DFT results

DFT-r2SCAN gives the Mg-Au-Zn-Pb compound Mg2Au4ZnPb in P6_3/mmc an average volume per atom of 18.9 Å3/atom.

DFT-PBE predicts that Ruddlesden-Popper Sr2HfO4 in I4/mmm has a calculated smallest direct band-gap energy E_g,dir of 3.80 eV.

DFT-HSE06 predicts that Cu2MnTe2 (copper manganese telluride) in R-3m has a calculated smallest direct band-gap energy E_g,dir of 1.60 eV.

DFT-HSE06 gives Ba3CeAcO6 (barium cerium actinium oxide) in P3m1 a calculated smallest direct band-gap energy E_g,dir of 1.40 eV.

DFT-r2SCAN gives Cu2TcO3 (copper technetium oxide) in C2/m a net magnetization of 0.00 μB/atom.

DFT-PBE predicts that Mn3NiP4 (manganese nickel phosphide) in Pm has a calculated bandgap of 0.00 eV.

DFT-r2SCAN gives EuSnF6 in Fm-3m (remark: the magnetic order is undecided) a maximum local magnetic moment of 6.67 μ_B, a μ_0M of 0.49 T, an absolute value of the spin polarization at E_F of 85 % and an energy of the lowest non-ferromagnetic order relative to the ferromagnetic state of 4 meV per magnetic atom.

DFT-r2SCAN predicts that Y2RhPt4Si3 (yttrium rhodium platinum silicide) in Ibam has an average volume per atom of 17.4 Å3/atom.